Calculated properties

NbV6Mo2 (C2/m); PBEsol; density of states within about 0.2 eV of the Fermi level: 1.259 states/eV per atom; shear modulus (Hill average): 54.05 GPa; Young's modulus (Hill average): 149.3 GPa; Poisson's ratio (Hill average): 0.381; longitudinal speed of sound in a polycrystal: 6.009 km/s; transverse speed of sound in a polycrystal: 2.634 km/s